Calculated properties

| Formula | Case | Functional | Remark | Result |
|---|---|---|---|---|
| clean NiSi(010) slab (Miller indices referred to the Pnma cell with b shortest) | F atom (in CH2F; bonded to C) of reacted CH2F2 (split into CH2F (on Si) and F (on Si)), surface coverage 0.89 nm⁻² | r²SCAN ΔSCF on r²SCAN+rVV10 geometries | its lab check passed, but had no case like this; the thin slab distorts; the surface is metastable, as it has a lower form; other products may be lower | EB(F 1s) (EF = 0, calibrated to one experimental line) 685.41 eV |
| gaseous MoCp(CO)(NO) | name: carbonyl(cyclopentadienyl)(nitrosyl)molybdenum | binary-encounter-Bethe (BEB) theory on Hartree-Fock orbitals with an ωB97M-V threshold | not checked against measurements; its ionization threshold is unsure; Hartree-Fock's electronic state may differ from DFT's | kiz (Maxwellian, Te = 2 eV) 1.2e-15 m³/s; kiz (Maxwellian, Te = 3 eV) 6.9e-15 m³/s; kiz (Maxwellian, Te = 5 eV) 3.4e-14 m³/s; kiz (Maxwellian, Te = 10 eV) 1.5e-13 m³/s |
| Co solute at the (112̄3)[11̄00] symmetrical tilt grain boundary in hcp Ru | area per solute atom of 0.83 nm² | r2SCAN | this method missed its lab check | E_seg,min (from a bulk Ru substitutional site, negative if bound) -0.38 eV |
| the gas-phase reaction Al(dmap)Cl2 → AlHCl2 + CH3N(CH3)CH2C(CH3)O | dmap: 1-dimethylamino-2-propoxide | transition-state theory on ωB97M(2)//PBE0-D3(BJ) with Lindemann falloff | the same calculation in ωB97M-V missed its lab check on main-group rates; the saddle lies below the separated products | log10(k_uni/s⁻¹) at 300 °C, 100 Pa N₂ buffer gas -9.6 |